[r²SCAN] GeSi2O6 in #122: net magnetic moment = 0.0 μB per atom
[r²SCAN+U] cobalt(III) oxide in #12: bulk modulus = 145 GPa
[r²SCAN] Cs3PrS3 in #12 (remark: 4f levels left out): calculated band gap = 2.6 eV
[r²SCAN] Ba2PbWO6 in #87: volume = 16 Å³ per atom